In2Pt2IrSc5 in P4/mbm / DFT-r2SCAN / reflectance at 450 nm 51 % / reflectance at 550 nm 55 % / reflectance at 633 nm 56 % / reflectance at 650 nm 56 %
Ga3CuNi4La2 in P-4m2 / DFT-r2SCAN / reflectance at 450 nm 51 % / reflectance at 550 nm 61 % / reflectance at 633 nm 62 % / reflectance at 650 nm 63 %
Al2Ga2ScCa in P-3m1 / DFT-r2SCAN / reflectance at 450 nm 53 % / reflectance at 550 nm 51 % / reflectance at 633 nm 56 % / reflectance at 650 nm 57 %
TaCo3B2 in P6/mmm / DFT-r2SCAN / reflectance at 450 nm 53 % / reflectance at 550 nm 56 % / reflectance at 633 nm 59 % / reflectance at 650 nm 60 %